GGA-PBE run on Gd2LiSbO6 (P2_1/c) finished: formation energy from the elements = -2.58 eV per atom